Computed values

We ran DFT-r2SCAN on the (4-1-32) rhombohedral LiSbS2 surface [R-3] (terminated by half a layer of Li6Sb6S10 over S) and found that its energy of occupied surface states above the valence band maximum is 0.65 eV, its unoccupied surface-state depth (E_c − E_ss) is 0.60 eV and its isotropic surface stress f (tensile positive) is -0.1 N/m.
We ran r²SCAN+U on the (110) surface of KNiPO4·H2O [Pmn21] (ending in H (out of KH) over O, H, O, K (out of KH) and Ni) and found that its energy of occupied surface states above the valence band maximum is 0.22 eV, its unoccupied surface-state depth (E_c − E_ss) is 0.80 eV and its isotropic surface stress f (tensile positive) is -0.4 N/m.
We ran DFT-r2SCAN on the (0001) surface of ZnPtF6 [R-3] (ending in half a plane of Zn over 3 F) and found that its energy of occupied surface states above the valence band maximum is 1.13 eV and its isotropic surface stress f (tensile positive) is -1.2 N/m.
We ran DFT-r2SCAN on the (100) surface of orthorhombic Y2W3O12 [Pbcn] (ending in O over O and WO) and found that its energy of occupied surface states above the valence band maximum is 0.48 eV and its isotropic surface stress f (tensile positive) is 0.6 N/m.
We ran DFT-r2SCAN on the (311) surface of Nd2HgO4 [C2/m] (ending in NdO over O) (remark: 4f levels left out) and found that its energy of occupied surface states above the valence band maximum is 0.26 eV and its isotropic surface stress f (tensile positive) is 0.4 N/m.
When the (0 1 0) monoclinic Ge3F8 surface [P2_1/c] (terminated by 2 F over GeF) is calculated with r²SCAN+rVV10, the energy of occupied surface states above the valence band maximum is 0.24 eV and the isotropic surface stress f (tensile positive) is -0.4 N/m.
When the (10-14) surface of MnSiF6 [R-3] (ending in F over F and MnSiF2) is calculated with r²SCAN+U, the energy of occupied surface states above the valence band maximum is 0.20 eV, the unoccupied surface-state depth (E_c − E_ss) is 0.84 eV and the isotropic surface stress f (tensile positive) is 0.5 N/m.
We ran DFT-r2SCAN on the (1 0 1) monoclinic RbZn4(BO3)3 surface [P2/c] (terminated by 2 O over Zn and B) and found that its energy of occupied surface states above the valence band maximum is 0.22 eV and its isotropic surface stress f (tensile positive) is -0.3 N/m.
When the (1 0 0) tetragonal C4H6HgN8 surface [I4_1/a] (terminated by half a layer of N over CH) is calculated with r²SCAN+rVV10, the energy of occupied surface states above the valence band maximum is 2.32 eV and the isotropic surface stress f (tensile positive) is 0.1 N/m.
When the (31-42) rhombohedral Sr6ScGa(BO3)6 surface [R-3] (terminated by 2 O over Sr2B3O4) is calculated with DFT-r2SCAN, the energy of occupied surface states above the valence band maximum is 1.53 eV, the unoccupied surface-state depth (E_c − E_ss) is 1.11 eV and the isotropic surface stress f (tensile positive) is 0.3 N/m.
When the (0001) surface of Mg2ScCr3S8 [R-3m] (ending in half a plane of Sc over Mg) is calculated with DFT-r2SCAN, the energy of occupied surface states above the valence band maximum is 1.03 eV and the isotropic surface stress f (tensile positive) is 0.7 N/m.
When the (1 1 0) tetragonal ZnTiN2 surface [I-42d] (terminated by ZnTiN2 over ZnTiN2) is calculated with DFT-r2SCAN, the energy of occupied surface states above the valence band maximum is 0.15 eV and the isotropic surface stress f (tensile positive) is 0.7 N/m.
When the (100) surface of Ce4NS3Cl3 [Cmc21] (ending in Cl (out of CeSCl) over CeS (out of CeSCl) and Ce2NSCl) is calculated with DFT-r2SCAN, the energy of occupied surface states above the valence band maximum is 0.21 eV and the isotropic surface stress f (tensile positive) is 0.1 N/m.
When the (0 1 0) monoclinic OsSbS surface [P2_1/c] (terminated by SbS over Os) is calculated with DFT-r2SCAN, the energy of occupied surface states above the valence band maximum is 0.29 eV, the unoccupied surface-state depth (E_c − E_ss) is 0.69 eV and the isotropic surface stress f (tensile positive) is 0.7 N/m.
When the (0 1 0) orthorhombic Ca2VO4 surface [Pbam] (terminated by CaO over O) is calculated with r²SCAN+U, the energy of occupied surface states above the valence band maximum is 0.13 eV and the isotropic surface stress f (tensile positive) is -0.3 N/m.
We ran DFT-r2SCAN on the (0 1 0) monoclinic KDy(SO4)2·H2O surface [P2_1/c] (terminated by OH over OH and O) (remark: 4f levels left out) and found that its energy of occupied surface states above the valence band maximum is 0.60 eV and its isotropic surface stress f (tensile positive) is 0.4 N/m.
We ran r²SCAN+rVV10 on the (1 0 0) cubic Mg3ZnTe4 surface [P-43m] (terminated by half a layer of Mg over 2 Te) and found that its energy of occupied surface states above the valence band maximum is 0.83 eV and its isotropic surface stress f (tensile positive) is -0.4 N/m.
When the (11-20) surface of MgPdO3 [R3c] (ending in O over 2 O) is calculated with DFT-r2SCAN, the energy of occupied surface states above the valence band maximum is 0.68 eV and the isotropic surface stress f (tensile positive) is 1.1 N/m.
When the (01-15) rhombohedral BaMg2(PO4)2 surface [R-3] (terminated by O over O) is calculated with DFT-r2SCAN, the energy of occupied surface states above the valence band maximum is 0.85 eV, the unoccupied surface-state depth (E_c − E_ss) is 0.58 eV and the isotropic surface stress f (tensile positive) is 0.5 N/m.
When the (0 0 1) monoclinic AlV3O9 surface [C2/c] (terminated by half a layer of AlO over O) is calculated with DFT-r2SCAN, the energy of occupied surface states above the valence band maximum is 0.39 eV and the isotropic surface stress f (tensile positive) is 0.4 N/m.
We ran DFT-r2SCAN on the (01-1) surface of AlVO4 [P-1] (ending in O over 2 O) and found that its energy of occupied surface states above the valence band maximum is 0.55 eV and its isotropic surface stress f (tensile positive) is 2.3 N/m.
When the (0001) trigonal Na2BaMg(PO4)2 surface [P-3] (terminated by half a layer of Ba over O) is calculated with DFT-r2SCAN, the energy of occupied surface states above the valence band maximum is 0.16 eV and the isotropic surface stress f (tensile positive) is 1.0 N/m.
When the (1 3 0) face of orthorhombic Ca2BiO2(AsO4) [Cmc2_1] (terminated by CaO over O) is calculated with DFT-r2SCAN, the energy of occupied surface states above the valence band maximum is 0.36 eV, the unoccupied surface-state depth (E_c − E_ss) is 0.12 eV and the isotropic surface stress f (tensile positive) is -0.2 N/m.
When the (0 1 1) orthorhombic CaYCuSe3 surface [Cmcm] (terminated by Cu over Se) is calculated with DFT-r2SCAN, the energy of occupied surface states above the valence band maximum is 0.77 eV and the isotropic surface stress f (tensile positive) is 0.2 N/m.